Simulation summary

Ag₂CuSn [Pmm2, no. 25], Ga substituting for Sn (site 1 of 2), dopant: Ga, 12.5%
functional: LDA
electronic DOS in a window of about ±0.4 eV centered on the Fermi energy: 0.250 states/eV per atom

ordered Hf₀.₆Zr₀.₄N [C2/m, no. 12], neutral Zr monovacancy, calculated in a cell of 30 atoms
functional: r2SCAN+rVV10
electronic DOS in a window of about ±0.4 eV centered on the Fermi energy: 0.252 states/eV per atom

Ti₂PtPdSi₂ [Pmn2₁, no. 31]
functional: PBE
lattice parameter a: 3.805 angstrom
b-axis lattice constant: 6.361 angstrom
c-axis lattice parameter: 7.409 angstrom
volumetric mass density: 8.397 g/cm^3
mean nearest-neighbour distance: 2.490 angstrom
shortest nearest-neighbor distance: 2.409 angstrom

ordered GaSe₀.₅S₀.₅ [P3m1, no. 156], neutral S monovacancy (site 4 of 4), calculated in a cell of 48 atoms
functional: optB88-vdW
theoretical largest eigenvalue gap in the neighborhood of the Fermi level: 0.487 eV
theoretical gap between the highest occupied and lowest unoccupied levels: 0.487 eV

ordered W₀.₅Mo₀.₅N [P3m1, no. 156]
functional: SevenNet-l3i5 (machine-learned potential)
G_H: 117.3 GPa
E_Hill: 319.5 GPa
elastic modulus C11: 529.8 GPa
elastic modulus C12: 298.6 GPa
elastic modulus C13: 273.7 GPa
elastic modulus C33: 742.2 GPa

lanthanum yttriate [P3̄m1, no. 164]
functional: PBEsol
lattice parameter a: 3.780 angstrom
c-axis lattice parameter: 11.84 angstrom
volumetric mass density: 6.256 g/cm^3
mean nearest-neighbour distance: 2.333 angstrom
shortest nearest-neighbor distance: 2.239 angstrom

FeCoB [Fmmm, no. 69], (110) facet, 3.6 Å thick film
functional: PET-OMat-S (machine-learned potential)
surface formation energy: 2.59 J m-2

Ni₃Al₄ [C2/m, no. 12], (001) facet, 9.1 Å thick film
functional: PBEsol
workfunction: 4.28 eV

Bi4Te3Se3, neutral Te vacancy (3-fold site) in a sheet, 20-atom cell
functional: PBE
separation of the outermost nuclei along the surface normal: 7.417 angstrom
mean outward displacement of first-shell atoms from the defect site: -0.091 angstrom
largest atomic shift in the host crystal: 0.329 angstrom

fluorite calcium difluoride, neutral F monovacancy, calculated in a cell of 24 atoms
functional: PBEsol
mean outward displacement of first-shell atoms from the defect site: 0.017 angstrom
largest atomic shift in the host crystal: 0.019 angstrom

LaYPt₄Si₄ [Cmmm, no. 65], neutral Pt monovacancy (site 1 of 2), 30-atom simulation cell, with respect to the elemental phases
functional: PBEsol
defect formation energy: 3.26 eV

ordered Ge₀.₅Si₀.₅O₂ [C222₁, no. 20], (110) facet, 5.0 Å thick film
functional: PBE
ionization potential (IP): 8.52 eV

CoNiSi₂ [P2₁, no. 4], (001) facet, 13.4 Å thick film
functional: optB86b-vdW
workfunction: 4.93 eV

InTe [R3m], sheet, 2 layers
functional: PET-MAD-S 1.6+D3(BJ) (machine-learned potential)
cleavage energy E_cl: 0.30 J m-2

BiSbI₆ [P312, no. 149], isolated sheet, 2 layers thick
functional: HSE06@PBE
theoretical E_g^dir: 2.792 eV

TiVGe₂Si₂ [C2, no. 5], (100) facet, 4.2 Å thick film
functional: PET-OMat-S (machine-learned potential)
surface formation energy: 1.33 J m-2